{"compound": "orthorhombic Pt3PdSi4", "space_group": "Pmc21, No. 26", "method": "MACE-MPA-0 (machine-learned potential)", "V/N [A^3/atom]": 15.1}
{"compound": "Ni2GeSi", "system": "film with its surfaces parallel to the (100) planes, about 9 Å thick", "method": "WC", "electronic density of states near the Fermi level (within about 0.2 eV) [states/eV per atom]": 0.377}
{"compound": "triclinic Al5InP2As3Sb", "space_group": "P1, No. 1", "method": "PET-MAD-S 1.6 (machine-learned potential)", "V/N [A^3/atom]": 24.0}
{"compound": "LuTlSe2", "space_group": "R-3m", "system": "P substituting for Se, 25% P", "method": "r2SCAN", "unit-cell parameter a [Å]": 4.061, "cell length c [Å]": 22.35, "mean distance between the dopant and its 3 nearest neighbours [Å]": 2.788, "relative change in mean atomic volume [%]": -4.994}
{"compound": "Mo4TeS3Se4", "system": "two-dimensional structure", "method": "PBEsol", "average electron effective mass [m_e]": 0.69}
{"compound": "monoclinic SnSi3 (100) surface", "space_group": "P2/m, No. 10", "system": "17.1 Å film, hydrogen-capped", "method": "PBEsol", "surface energy γ relative to the bulk crystal and gas-phase H2 [J/m^2]": 0.255}
{"compound": "W2MoSi6", "system": "(001) film, about 10 Å thick ({100} on the underlying tetragonal axes)", "method": "r2SCAN", "work function φ [eV]": 4.98}
{"compound": "L10 MnGa (101) surface", "space_group": "P4/mmm, No. 123", "system": "10.9 Å film", "method": "PBEsol", "electronic density of states near the Fermi level (within about 0.2 eV) [states/eV per atom]": 0.646, "DOS spin polarization near E_F [%]": -32.75, "max. atomic spin moment m_s [Bohr magnetons]": 3.124}
{"compound": "monoclinic Bi3SbS2Te4", "space_group": "Cm, No. 8", "system": "two-dimensional structure, 2 layers", "method": "rev-vdW-DF2", "remark": "doubtful", "electron affinity χ [eV]": 4.60}
{"compound": "YAlN2", "space_group": "R-3m", "system": "(11-20) surface, 8.0 Å film", "method": "PBEsol", "mean nearest-neighbor separation [Å]": 2.059, "distance between the top and bottom atomic planes of the slab [Å]": 6.704, "shortest nearest-neighbor distance [Å]": 1.962}
{"compound": "tetragonal NiS (nickel(II) sulfide)", "space_group": "P42/mmc, No. 131", "system": "neutral S vacancy (V_{S}), 32-atom cell, S-rich", "method": "PBEsol", "remark": "doubtful: it includes the strain energy of another functional's geometry", "energy of formation [eV]": 3.64}
{"compound": "ScGaAlN3", "space_group": "P3m1", "system": "(11-20) surface, 6.4 Å film", "method": "PBE", "remark": "doubtful: it includes the strain energy of another functional's geometry", "E_surf [J/m^2]": 1.53}